Calculated properties

Compound; Space group; Case; Theory; Result
Fe1 Ir1 Ru1 Si1; F4̄3m; (110) surface plane, 6.2 Å film; r²SCAN+rVV10; theoretical VBM–CBM gap 0.0 eV
Ag1 Ca2 Cu4 Ga3; C222; -; r²SCAN+SOC; DOS near EF (about ±0.4 eV) 0.414 states/eV per atom